Simulation summary

## europium diselenide in No. 139
PBEsol+SOC results
max. atomic spin moment m_s: 6.290 μB
maximum absolute site-resolved orbital moment m_orb: 0.637 μB
total-energy difference E − E_P4/nmm: 14.94 meV atom⁻¹

## cation-ordered rock-salt trilithium niobate
SevenNet-0 (machine-learned potential) results
isotropic shear modulus μ (Hill approximation): 45.47 GPa
E_Hill: 116.8 GPa
elastic constant C11: 124.6 GPa
elastic constant C12: 72.93 GPa
elastic constant C44: 66.42 GPa
Poisson's ratio from the Hill-averaged bulk and shear moduli: 0.284

## AuNa2K3O2Te in No. 115, -1% biaxial strain parallel to (001)
PBEsol results
mean atomic volume: 26.0 Å³/atom

## YbPd2Pt in P4/mmm, +1.6% biaxial strain in the (001) plane
r²SCAN results
remark: doubtful
mean atomic volume: 17.1 Å³/atom